polar orthorhombic (Pca21) ZrO2 with Lu on 3.12% of the cation sites and Ta on 3.12% of the cation sites, stress-free, one quasi-random Zr30LuTaO64 cell by DFT-r2SCAN → mean static permittivity (at fixed strain) 25.9, static permittivity along the long axis a (at fixed strain) 22.0, static permittivity along b (at fixed strain) 28.2, static permittivity along the polar axis c (at fixed strain) 27.6
coherent, periodic multilayer of rock-salt-type MgO and BeO with layers parallel to (001), 2 and 1 cation planes in turn, stress-free, space group Cc, pseudocubic axes a ≤ b, single domain at 0 K and fixed strain by DFT-PBEsol (remark: not checked against measurements; the rock-salt cell is probably only metastable; functionals give different forms of the rock-salt cell; functionals disagree over twofold along one direction; functionals give different space groups; r2SCAN+rVV10 misses the rise in permittivity seen in real (Be,Mg)O films) → mean static permittivity 9.57, static permittivity normal to the layers 10.1, static permittivity along a 8.86, static permittivity along b 9.72, static permittivity along c 10.1
FE-phase ZrO<sub>2</sub> (Pca21) with [Y] = 6.25% of cation sites, compensating [V_O] = 1.56% of O sites and the dopants filling consecutive cation c-planes one by one, no external stress, supercell composition Zr<sub>30</sub>Y<sub>2</sub>O<sub>63</sub> by DFT-HSE06 → mean static permittivity (at fixed strain) 27.6, mean optical permittivity 4.61, static permittivity along the long axis a (at fixed strain) 21.3, static permittivity along b (at fixed strain) 28.6, static permittivity along the polar axis c (at fixed strain) 33.0
monoclinic (P21/c) HfO<sub>2</sub> with Ce on 6.25% of cation sites, the dopants filling adjacent cation planes in turn, normal to the polar phase's b axis, no external stress, supercell composition Hf<sub>30</sub>Ce<sub>2</sub>O<sub>64</sub> by r2SCAN+rVV10 → mean static permittivity (at fixed strain) 18.2, lowest principal static permittivity (at fixed strain) 15.1, middle principal static permittivity (at fixed strain) 18.9, highest principal static permittivity (at fixed strain) 20.7
polar orthorhombic HfO<sub>2</sub> (space group 29) with cation-site Sr at 6.25% and compensating O vacancies on 3.12% of the O sublattice, (001) film, equibiaxial strain +2%, one SQS realization, cell contents Hf<sub>30</sub>Sr<sub>2</sub>O<sub>62</sub> by DFT-r2SCAN (remark: not checked against measurements) → mean static permittivity (at fixed strain) 25.2, static permittivity normal to the film (at fixed strain) 26.3, mean optical permittivity 4.57, static permittivity along the long axis a (at fixed strain) 22.3, static permittivity along b (at fixed strain) 26.8, static permittivity along the polar axis c (at fixed strain) 26.3
Zn-substituted m-phase Hf<sub>0.5</sub>Zr<sub>0.5</sub>O<sub>2</sub> (P21/c) with a Zn cation fraction of 3.12% and a compensating O-vacancy fraction of 1.56%, in-plane cell vectors of the polar phase's (111) plane scaled by 0% biaxial strain, own orientation of lowest energy, one special quasi-random Zr<sub>16</sub>Hf<sub>15</sub>ZnO<sub>63</sub> cell by DFT-r2SCAN (remark: not checked against measurements; the monoclinic phase is strongly distorted) → mean static permittivity (at fixed strain) 27.6, static permittivity normal to the film (at fixed strain, with its long axis at about 55° to the film's normal, its twofold axis at about 55° to the film's normal and the normal within its acute angle) 22.0, mean optical permittivity 4.66, lowest principal static permittivity (at fixed strain) 16.9, middle principal static permittivity (at fixed strain) 24.3, highest principal static permittivity (at fixed strain) 41.7
Hf<sub>0.5</sub>Zr<sub>0.5</sub>O<sub>2</sub> in the tetragonal P42/nmc phase with 6.25% aluminum and 6.25% tantalum substitution on the cation sublattice, 0 GPa, Hf<sub>14</sub>Zr<sub>14</sub>Al<sub>2</sub>Ta<sub>2</sub>O<sub>64</sub> quasirandom supercell, single configuration by DFT (LDA) (remark: the same calculation in r2SCAN+rVV10 missed its lab check; the tetragonal cell is distorted, and is tetragonal only on average; functionals disagree widely) → mean static permittivity (at fixed strain) 39.3, lowest principal static permittivity (at fixed strain) 19.4, middle principal static permittivity (at fixed strain) 45.9, highest principal static permittivity (at fixed strain) 52.6
perovskite CaZrO3, (001) film at +3% biaxial strain, space group Cc, pseudocubic axes a ≤ b, single domain at 0 K and fixed strain by r2SCAN+rVV10 with PBEsol's Born charges and ε∞ (remark: not checked against measurements) → mean static permittivity 24.3, static permittivity normal to the film 21.1, static permittivity along a 25.9, static permittivity along b 26.0, static permittivity along c 21.1
charge-compensated Sc-doped tetragonal HfO<sub>2</sub> (P42/nmc) with Sc on 6.25% of cation sites and vacancies on 1.56% of O sites, in-plane cell vectors of the polar phase's (111) plane scaled by +2% biaxial strain, own orientation of lowest energy, one special quasi-random Hf<sub>30</sub>Sc<sub>2</sub>O<sub>63</sub> cell by DFT-PBEsol (remark: the same calculation in r2SCAN+rVV10 missed its lab check; the tetragonal cell is distorted, and is tetragonal only on average) → mean static permittivity (at fixed strain) 31.1, static permittivity normal to the film (at fixed strain, with its fourfold axis at about 55° to the film's normal) 26.0, lowest principal static permittivity (at fixed strain) 19.4, middle principal static permittivity (at fixed strain) 30.3, highest principal static permittivity (at fixed strain) 43.6
tetragonal (P42/nmc) ZrO2 with Ge on 6.25% of the cation sites, clamped to the polar phase's (111) plane at +3% biaxial strain, in its own lowest orientation, one quasi-random Zr30Ge2O64 cell by r2SCAN+rVV10 (remark: this method missed its lab check; the tetragonal cell is distorted, and is tetragonal only on average) → mean static permittivity (at fixed strain) 34.8, static permittivity normal to the film (at fixed strain, with its fourfold axis at about 55° to the film's normal) 25.6, lowest principal static permittivity (at fixed strain) 19.5, middle principal static permittivity (at fixed strain) 29.6, highest principal static permittivity (at fixed strain) 55.4
ZrO<sub>2</sub> in the tetragonal P42/nmc phase with 6.25% barium and 6.25% tungsten substitution on the cation sublattice, 0 GPa, Zr<sub>28</sub>Ba<sub>2</sub>W<sub>2</sub>O<sub>64</sub> quasirandom supercell, single configuration by DFT-r2SCAN (remark: the same calculation in r2SCAN+rVV10 missed its lab check; the tetragonal cell is distorted, and is tetragonal only on average) → mean static permittivity (at fixed strain) 41.0, lowest principal static permittivity (at fixed strain) 23.9, middle principal static permittivity (at fixed strain) 45.4, highest principal static permittivity (at fixed strain) 53.8
Pca2₁ ZrO<sub>2</sub> with La on 12.5% and Nb on 12.5% of the cation sites, 0 GPa, Zr<sub>24</sub>La<sub>4</sub>Nb<sub>4</sub>O<sub>64</sub> quasirandom supercell, single configuration by DFT-PBEsol (remark: the polar phase is strongly distorted; linear only in small fields; functionals disagree widely) → mean static permittivity (at fixed strain) 45.1, static permittivity along the long axis a (at fixed strain) 25.6, static permittivity along b (at fixed strain) 41.4, static permittivity along the polar axis c (at fixed strain) 68.2
polar orthorhombic (space group No. 29) Hf<sub>0.5</sub>Zr<sub>0.5</sub>O<sub>2</sub> with Mg on 3.12% of cation sites, compensating V_O on 1.56% and uncompensated V_O on 3.12% of O sites, 0 GPa, Zr<sub>16</sub>Hf<sub>15</sub>MgO<sub>61</sub> quasirandom supercell, single configuration by DFT-HSE06 (remark: not checked against measurements) → mean static permittivity (at fixed strain) 23.9, mean optical permittivity 4.78, static permittivity along the long axis a (at fixed strain) 20.2, static permittivity along b (at fixed strain) 25.2, static permittivity along the polar axis c (at fixed strain) 26.4
Ca-substituted m-phase ZrO<sub>2</sub> (P21/c) with a Ca cation fraction of 3.12% and a compensating O-vacancy fraction of 1.56%, in-plane cell vectors of the polar phase's (001) plane scaled by +2% biaxial strain, own orientation of lowest energy, one special quasi-random Zr<sub>31</sub>CaO<sub>63</sub> cell by r2SCAN+rVV10 (remark: not checked against measurements) → mean static permittivity (at fixed strain) 19.4, static permittivity normal to the film (at fixed strain, with its long axis in the film's plane and its twofold axis in the film's plane) 21.7, mean optical permittivity 4.79, lowest principal static permittivity (at fixed strain) 16.4, middle principal static permittivity (at fixed strain) 19.9, highest principal static permittivity (at fixed strain) 21.8
ZrO<sub>2</sub> in the tetragonal P42/nmc phase with 3.12% zinc and 3.12% tungsten substitution on the cation sublattice, 0 GPa, Zr<sub>30</sub>ZnWO<sub>64</sub> quasirandom supercell, single configuration by r2SCAN+rVV10 (remark: this method missed its lab check) → mean static permittivity (at fixed strain) 50.0, lowest principal static permittivity (at fixed strain) 19.2, middle principal static permittivity (at fixed strain) 62.1, highest principal static permittivity (at fixed strain) 68.6
rutile-structured TiO<sub>2</sub> with Ti-site co-substitution of 2 Ga and 1 Mo per 8-f.u. supercell, stress-free orthorhombic cell (Imm2), most stable ordering examined, axes of the rutile prototype with a ≤ b, constant-strain values for one domain at 0 K by DFT (LDA) (remark: the same calculation in r2SCAN+rVV10 missed its lab check; the cell is polar, so this may be a frozen ferroelectric's response; undoped rutile TiO2 comes out much too soft) → mean static permittivity 79.8, static permittivity along a 87.0, static permittivity along b 87.0, static permittivity along c 65.3
monoclinic (P21/c) HfO2, clamped to the polar phase's (101) plane at 0% biaxial strain, in its own lowest orientation by DFT-r2SCAN (remark: not checked against measurements; the monoclinic phase is strongly distorted; linear only in small fields; functionals disagree widely) → mean static permittivity (at fixed strain) 52.6, static permittivity normal to the film (at fixed strain, with its long axis at about 45° to the film's normal, its twofold axis in the film's plane and the normal within its acute angle) 30.7, lowest principal static permittivity (at fixed strain) 16.8, middle principal static permittivity (at fixed strain) 29.1, highest principal static permittivity (at fixed strain) 111.9
perovskite compound CaTiO<sub>3</sub>, +1% biaxially strained (001) layer, P1 symmetry, pseudocubic setting with a ≤ b, single domain, fixed cell at 0 K by DFT-PBEsol (remark: the same calculation in r2SCAN+rVV10 missed its lab check; functionals disagree on how polar it is; the cell is polar, so this may be a frozen ferroelectric's response; r2SCAN+rVV10 overestimates undoped CaTiO3's permittivity) → mean static permittivity 187, static permittivity normal to the film 168, static permittivity along a 193, static permittivity along b 199, static permittivity along c 168
m-phase (P21/c) ZrO<sub>2</sub> containing 12.5 at.% Y on a cation basis and compensating V_O on 3.12% of the O sites, with Y successively filling adjacent cation planes parallel to (001) of the polar phase, no external stress, supercell composition Zr<sub>28</sub>Y<sub>4</sub>O<sub>62</sub> by DFT-PBEsol → mean static permittivity (at fixed strain) 19.7, mean optical permittivity 5.09, lowest principal static permittivity (at fixed strain) 16.7, middle principal static permittivity (at fixed strain) 20.3, highest principal static permittivity (at fixed strain) 22.0
anatase TiO<sub>2</sub> with 2 N_O + 1 O vacancy per 8 f.u., most stable ordering identified (C2/m), optimized at zero stress, undistorted anatase axes labeled so that a ≤ b, single-domain state at 0 K and fixed strain by DFT (LDA) (remark: the same calculation in r2SCAN+rVV10 missed its lab check) → mean static permittivity 36.0, static permittivity along a 31.2, static permittivity along b 54.6, static permittivity along c 22.2
tetragonal (P42/nmc) Hf0.5Zr0.5O2 with Gd on 12.5% of the cation sites and compensating vacancies on 3.12% of the O sites, clamped to the polar phase's (001) plane at -2% biaxial strain, in its own lowest orientation, one quasi-random Hf14Zr14Gd4O62 cell by DFT-PBEsol (remark: the same calculation in r2SCAN+rVV10 missed its lab check; the tetragonal cell is distorted, and is tetragonal only on average; nearer to cubic than to tetragonal) → mean static permittivity (at fixed strain) 28.4, static permittivity normal to the film (at fixed strain, with its fourfold axis along the film's normal) 24.9, lowest principal static permittivity (at fixed strain) 24.7, middle principal static permittivity (at fixed strain) 28.8, highest principal static permittivity (at fixed strain) 31.7
tetragonal (P42/nmc) HfO2 with Y on 6.25% of the cation sites and Nb on 6.25% of the cation sites, stress-free, one quasi-random Hf28Y2Nb2O64 cell by DFT-r2SCAN (remark: the same calculation in r2SCAN+rVV10 missed its lab check; the tetragonal cell is distorted, and is tetragonal only on average; the cell is held, and may deform if free) → mean static permittivity (at fixed strain) 44.3, lowest principal static permittivity (at fixed strain) 20.2, middle principal static permittivity (at fixed strain) 49.2, highest principal static permittivity (at fixed strain) 63.5
Pca2₁ ZrO<sub>2</sub> with Y on 6.25% and Ta on 6.25% of the cation sites, (001) film, equibiaxial strain -2%, one SQS realization, cell contents Zr<sub>28</sub>Y<sub>2</sub>Ta<sub>2</sub>O<sub>64</sub> by DFT-r2SCAN (remark: not checked against measurements) → mean static permittivity (at fixed strain) 24.3, static permittivity normal to the film (at fixed strain) 26.8, mean optical permittivity 5.03, static permittivity along the long axis a (at fixed strain) 20.9, static permittivity along b (at fixed strain) 25.4, static permittivity along the polar axis c (at fixed strain) 26.8
tetragonal (P42/nmc) Hf0.5Zr0.5O2 with Sr on 3.12% of the cation sites and compensating vacancies on 1.56% of the O sites, clamped to the polar phase's (111) plane at -2% biaxial strain, in its own lowest orientation, one quasi-random Zr16Hf15SrO63 cell by DFT (LDA) (remark: the same calculation in r2SCAN+rVV10 missed its lab check; the tetragonal cell is distorted, and is tetragonal only on average) → mean static permittivity (at fixed strain) 26.9, static permittivity normal to the film (at fixed strain, with its fourfold axis at about 55° to the film's normal) 28.3, lowest principal static permittivity (at fixed strain) 23.0, middle principal static permittivity (at fixed strain) 28.2, highest principal static permittivity (at fixed strain) 29.3